Computed values

| Formula | System | Theory | Remark | Result |
|---|---|---|---|---|
| amorphous SiO2 with 4.1 OH per nm² | MoO2Cl2 adsorbed on a full inhibitor layer of butylphosphonic acid (bound by BuPO3H2 + OH* → PC4H10O3* + H2O; 3.4 per nm²), 1.45 nm² cell, gas at 10 Pa | transition-state theory on optB88-vdW//r2SCAN+rVV10 | not checked against measurements; one patch of a glass that a learned potential made; the slab has a lower form; with estimated vibrations | log10 θeq of the intact molecule at 400 °C, neglecting reactions -7.1 |
| bare (110) face of molybdenum | Mo(CO)6 adsorbed on a full inhibitor layer of 2,2,6,6-tetramethyl-3,5-heptanedione (enol) (bound by Hthd → C11H19O2* + ½ H2; 1.3 per nm²), less one molecule per cell,, 10 Pa gas pressure, 1.54 nm² cell | transition-state theory on r2SCAN+rVV10 | not checked against measurements; the adsorbed molecule has taken so much charge that it has all but reacted; with estimated vibrations | log10 θeq of the intact molecule at 250 °C, neglecting reactions 0.0 |
| TiN(111), with a full layer of O in the places of the next N, and H on one O in three | H2 adsorbed, 0.93 nm² cell, gas at 10 Pa | transition-state theory on optB88-vdW//r2SCAN+rVV10 | not checked against measurements | log10 θeq of the intact molecule at 250 °C, neglecting reactions -7.4 |
| bare Pt(111) | MoO2Cl2 adsorbed on a full inhibitor layer of (dimethylamino)trimethylsilane (bound by SiMe3(NMe2) → SiC5H14N* + ½ H2; 1.8 per nm²), less one molecule per cell,, 1.67 nm² cell, gas at 10 Pa | transition-state theory on r2SCAN+rVV10 | not checked against measurements; with estimated vibrations | log10 θeq of the intact molecule at 400 °C, neglecting reactions -1.5 |